{"formula": "AuCaSb", "sg": "R3m, no. 160", "xc": "r2SCAN+rVV10", "mean interband ε2 from 800 to 2500 nm": 9.9}
{"formula": "Pt5W", "sg": "Cmmm, no. 65", "xc": "DFT-r2SCAN", "reflectance (450 nm) [%]": 66, "reflectance (550 nm) [%]": 68, "reflectance (633 nm) [%]": 67, "reflectance (650 nm) [%]": 66}